With PET-OMat-S (machine-learned potential), we obtain for RuIrCo [P3m1] a lowest optical phonon at the zone centre (negative if imaginary) of 65.34 cm⁻¹. With DFT (r2SCAN), we obtain for BaSrS2O8 [P-3m1] a bulk modulus of 54 GPa.